According to r²SCAN+rVV10, In4As3S (space group I-42m) (remark: metallic, and in good metals electrons carry most of the heat) has a r²SCAN Wiedemann-Franz electronic thermal conductivity κel at 300 K of 16 W/mK, a K/μ of 4.37, a longitudinal wave speed cL of 3.65 km s⁻¹, a transverse elastic wave velocity vt of 1.53 km s⁻¹, an average speed of sound of 1.73 km s⁻¹, a Debye temperature of 168 K and an amorphous limit of the lattice thermal conductivity of 0.40 W/mK.

According to r2SCAN meta-GGA, AlScSr2O5 (space group Cmc21) has an energy above the convex hull of 78 meV atom⁻¹, a cohesion energy of 6.15 eV/atom and a crystal density of 4.48 g/cm³.

According to r2SCAN meta-GGA, Sr2CN2BrCl (space group Cm) has an electron occupation of the 3p subshell per chlorine atom of 5.8 and a barycentre of the filled part of the Cl 3p band referenced to the valence band edge Ev of -2.16 eV.

At the r²SCAN+rVV10 level, ZrHgRb2Cl6 (space group R-3) shows an unsigned quadrupole coupling constant (QCC) of Zr of 2.90 MHz, a highest Zr NQR frequency of 0.871 MHz, a Cl-site Vzz of 5.05 ×10²¹ V/m², a η of the EFG at Cl of 0.29, an unsigned quadrupole coupling constant (QCC) of Cl of 9.98 MHz and a highest Cl NQR frequency of 5.06 MHz.